Calculated properties

c-BN, H interstitial, charge -1, no free-carrier scattering, 1e20 defects/cm³ by HSE06 (partly with r2SCAN force constants) + T-matrix and Boltzmann transport (remark: the same calculation in r2SCAN missed its lab check on dopants that give free carriers; the defect's scattering is probably a little low) => mean defect-induced phonon scattering rate at 3 THz 0.15 ns⁻¹, mean defect-induced phonon scattering rate at 4 THz 0.51 ns⁻¹, mean defect-induced phonon scattering rate at 6 THz 3.6 ns⁻¹, mean defect-induced phonon scattering rate at 8 THz 22 ns⁻¹, mean defect-induced phonon scattering rate at 12 THz 170 ns⁻¹, mean defect-induced phonon scattering rate at 16 THz 100 ns⁻¹
wurtzite AlN, Ta-on-Al substitution, neutral, 2 unpaired electrons, 1e20 defects/cm³ by HSE06 (partly with r2SCAN force constants) + T-matrix and Boltzmann transport (remark: the same calculation in r2SCAN missed its lab check; leaves out scattering by the defect's spin or reorientation) => mean defect-induced phonon scattering rate at 2 THz 12 ns⁻¹, mean defect-induced phonon scattering rate at 3 THz 480 ns⁻¹, mean defect-induced phonon scattering rate at 4 THz 280 ns⁻¹, mean defect-induced phonon scattering rate at 6 THz 110 ns⁻¹, mean defect-induced phonon scattering rate at 8 THz 100 ns⁻¹, mean defect-induced phonon scattering rate at 12 THz 100 ns⁻¹
wurtzite ZnO, Er-on-Zn substitution, charge +1, no free-carrier scattering, 1e20 defects/cm³ by PBEsol (partly with r2SCAN force constants) + T-matrix and Boltzmann transport (remark: the same calculation in r2SCAN missed its lab check on dopants that give free carriers; the defect's scattering is probably a little low; the longest shear waves are probably too slow) => mean defect-induced phonon scattering rate at 0.5 THz 0.51 ns⁻¹, mean defect-induced phonon scattering rate at 1 THz 15 ns⁻¹
cubic diamond (C), substitutional vanadium, charge +1, V relaxed off the site, no free-carrier scattering, 1e20 defects/cm³ by PBEsol (partly with r2SCAN force constants) + T-matrix and Boltzmann transport (remark: the same calculation in r2SCAN missed its lab check on dopants that give free carriers; from a small supercell, whose images affect the defect strongly) => mean defect-induced phonon scattering rate at 4 THz 0.97 ns⁻¹, mean defect-induced phonon scattering rate at 6 THz 8.1 ns⁻¹, mean defect-induced phonon scattering rate at 8 THz 110 ns⁻¹, mean defect-induced phonon scattering rate at 12 THz 150 ns⁻¹, mean defect-induced phonon scattering rate at 16 THz 150 ns⁻¹, mean defect-induced phonon scattering rate at 24 THz 140 ns⁻¹
alpha-GaN, Gd-on-Ga substitution, neutral, 1e20 defects/cm³ by HSE06 (partly with r2SCAN force constants) + T-matrix and Boltzmann transport (remark: the same calculation in r2SCAN missed its lab check; from a small supercell, whose images affect the defect strongly) => mean defect-induced phonon scattering rate at 1 THz 0.31 ns⁻¹, mean defect-induced phonon scattering rate at 1.5 THz 2.3 ns⁻¹, mean defect-induced phonon scattering rate at 2 THz 17 ns⁻¹, mean defect-induced phonon scattering rate at 3 THz 230 ns⁻¹, mean defect-induced phonon scattering rate at 4 THz 63 ns⁻¹, mean defect-induced phonon scattering rate at 6 THz 41 ns⁻¹
B3 AlP, Sb-on-P substitution, neutral, 1e20 defects/cm³ by r2SCAN + T-matrix and Boltzmann transport (remark: this method missed its lab check) => mean defect-induced phonon scattering rate at 1 THz 0.51 ns⁻¹, mean defect-induced phonon scattering rate at 1.5 THz 4.2 ns⁻¹, mean defect-induced phonon scattering rate at 2 THz 35 ns⁻¹, mean defect-induced phonon scattering rate at 3 THz 180 ns⁻¹, mean defect-induced phonon scattering rate at 4 THz 84 ns⁻¹, mean defect-induced phonon scattering rate at 6 THz 77 ns⁻¹
3C-SiC in No. 216, Mg-on-C substitution, charge +4, Mg relaxed off the site, like an interstitial beside a vacancy, no free-carrier scattering, 1e20 defects/cm³ by r2SCAN + T-matrix and Boltzmann transport (remark: this method missed its lab check on dopants that give free carriers; the defect's scattering is probably a little low) => mean defect-induced phonon scattering rate at 2 THz 0.94 ns⁻¹, mean defect-induced phonon scattering rate at 3 THz 9.7 ns⁻¹, mean defect-induced phonon scattering rate at 4 THz 230 ns⁻¹, mean defect-induced phonon scattering rate at 6 THz 86 ns⁻¹, mean defect-induced phonon scattering rate at 8 THz 170 ns⁻¹, mean defect-induced phonon scattering rate at 12 THz 180 ns⁻¹
diamond-cubic Ge, P interstitial, charge +1, no free-carrier scattering, 1e20 defects/cm³ by HSE06 (partly with r2SCAN force constants) + T-matrix and Boltzmann transport (remark: the same calculation in r2SCAN missed its lab check on dopants that give free carriers; from a small supercell, whose images affect the defect strongly) => mean defect-induced phonon scattering rate at 0.5 THz 1.0 ns⁻¹, mean defect-induced phonon scattering rate at 1 THz 94 ns⁻¹, mean defect-induced phonon scattering rate at 1.5 THz 66 ns⁻¹, mean defect-induced phonon scattering rate at 2 THz 90 ns⁻¹, mean defect-induced phonon scattering rate at 3 THz 73 ns⁻¹, mean defect-induced phonon scattering rate at 4 THz 62 ns⁻¹
zinc-blende AlAs in F-43m, Ta on Al's site, neutral, 2 unpaired electrons, 1e20 defects/cm³ by r2SCAN + T-matrix and Boltzmann transport (remark: this method missed its lab check; leaves out scattering by the defect's spin or reorientation) => mean defect-induced phonon scattering rate at 0.5 THz 0.085 ns⁻¹, mean defect-induced phonon scattering rate at 1 THz 2.1 ns⁻¹, mean defect-induced phonon scattering rate at 1.5 THz 34 ns⁻¹, mean defect-induced phonon scattering rate at 2 THz 210 ns⁻¹, mean defect-induced phonon scattering rate at 3 THz 68 ns⁻¹, mean defect-induced phonon scattering rate at 4 THz 54 ns⁻¹
cubic BAs in F-43m, O on As's site, charge +1, O relaxed off the site, no free-carrier scattering, 1e20 defects/cm³ by PBEsol (partly with r2SCAN force constants) + T-matrix and Boltzmann transport (remark: the same calculation in r2SCAN missed its lab check on dopants that give free carriers; from a small supercell, whose images affect the defect strongly) => mean defect-induced phonon scattering rate at 1.5 THz 1.7 ns⁻¹, mean defect-induced phonon scattering rate at 2 THz 5.6 ns⁻¹, mean defect-induced phonon scattering rate at 3 THz 36 ns⁻¹, mean defect-induced phonon scattering rate at 4 THz 110 ns⁻¹, mean defect-induced phonon scattering rate at 6 THz 110 ns⁻¹, mean defect-induced phonon scattering rate at 8 THz 97 ns⁻¹
zinc-blende InP in F-43m, Sb on In's site, neutral, 1e20 defects/cm³ by HSE06 (partly with r2SCAN force constants) + T-matrix and Boltzmann transport (remark: the same calculation in r2SCAN missed its lab check; from a small supercell, whose images affect the defect strongly; the force constants are rough) => mean defect-induced phonon scattering rate at 0.5 THz 1.5 ns⁻¹, mean defect-induced phonon scattering rate at 1 THz 91 ns⁻¹, mean defect-induced phonon scattering rate at 1.5 THz 160 ns⁻¹, mean defect-induced phonon scattering rate at 2 THz 63 ns⁻¹, mean defect-induced phonon scattering rate at 3 THz 26 ns⁻¹
periclase (MgO), Br-on-O substitution, charge +1, no free-carrier scattering, 1e20 defects/cm³ by PBEsol (partly with r2SCAN force constants) + T-matrix and Boltzmann transport (remark: the same calculation in r2SCAN missed its lab check on dopants that give free carriers; the defect's scattering is probably a little low) => mean defect-induced phonon scattering rate at 2 THz 0.79 ns⁻¹, mean defect-induced phonon scattering rate at 3 THz 4.8 ns⁻¹, mean defect-induced phonon scattering rate at 4 THz 30 ns⁻¹, mean defect-induced phonon scattering rate at 6 THz 100 ns⁻¹, mean defect-induced phonon scattering rate at 8 THz 170 ns⁻¹, mean defect-induced phonon scattering rate at 12 THz 240 ns⁻¹